When C54-titanium disilicide (-1% [010] uniaxial strain) is calculated with GGA-PBEsol, the density of states N(E) averaged over approximately EF ± 0.2 eV is 0.363 states/eV per atom, the strain energy is 1.746 meV per atom and the σ_uniaxial (tensile > 0) is -3.462 GPa. We ran LDA on tetragonal CaOsO3 in I4/mcm and found that its density of states N(E) averaged over approximately EF ± 0.2 eV is 0.569 states/eV per atom. We ran r²SCAN on a free-standing 2D crystal of TaMoSeTe3 (+0.5% in-plane uniaxial strain perpendicular to the shortest lattice vector) and found that its density of states N(E) averaged over approximately EF ± 0.2 eV is 0.625 states/eV per atom, its strain energy is 0.192 meV per atom and its 2D uniaxial stress σ (positive in tension) is 0.406 N/m. When a free-standing 2D crystal of hafnium(IV) selenide (at the lattice parameters of NbSe2) is calculated with GGA-PBEsol, the density of states N(E) averaged over approximately EF ± 0.2 eV is 0.272 states/eV per atom.